Compound  Symmetry  Case  Method  Remark  Energy of substitution [eV]
Ni2CuSn  Amm2  Ge_Sn (site 1 of 2), substitution level 1/8  r²SCAN  doubtful: it includes the strain energy of another functional's geometry  -0.05
RbSn2AsBr2  P-6m2  Te substituting for Br, 1 in 8  PBE  doubtful: it includes the strain energy of another functional's geometry  1.42
W2MoGe2Si4  Cm  Al substituting for Ge (next to 1 Mo, 5 Si and 4 W), 1 in 6  PET-OMat-S (machine-learned potential)  -  -0.61
ordered Ba0.5Ca0.5F2  R-3m  Lu_Ba, substitution level 1/4  PBE  -  1.58
LaFeSi  P4/nmm  Cr_Fe, substitution level 1/8  SevenNet-0 (machine-learned potential)  -  0.73
InAl2N3  Cm  S_N (site 2 of 6), substitution level 1/18  r²SCAN  doubtful  3.18
Li2PtSb  F-43m  Bi substituting for Sb, 1 in 8  PBE  -  0.64
SnGeBi4Te8  P-1  P_Te (site 2 of 4), substitution level 1/16  rVV10  -  1.08
ordered Ga0.25Al0.75  Cmmm  Hg_Al (next to 8 Al and 4 Ga), substitution level 1/24  optB88-vdW  doubtful: it includes the strain energy of another functional's geometry  -0.02
fcc La  -  Y_La, substitution level 1/27  PBEsol  doubtful  0.09
delta-MoN  P63mc  vanadium replacing molybdenum (site 2 of 2), substitution level 1/16  PET-OMat-S (machine-learned potential)  -  -1.25
In2GaPAs2  Imm2  Zn substituting for In (next to 4 As), 1 in 10  MACE-MPA-0 (machine-learned potential)  -  -0.01
KLaTi2O6  Pmm2  N_O (site 4 of 4), substitution level 1/24  PBE  doubtful: it includes the strain energy of another functional's geometry  4.94
Hf3Zr2S3Se7  P3m1  Br_S (site 3 of 3), substitution level 1/9  SevenNet-l3i5+D3(BJ) (machine-learned potential)  -  -0.01
Ta4As3P  C2  Ge substituting for As (site 2 of 2), 1 in 12  PET-OMAD-S (machine-learned potential)  -  0.65
K2NaCl3  P-3m1  Pb_Na, substitution level 1/4  PBEsol  doubtful: it includes the strain energy of another functional's geometry  3.45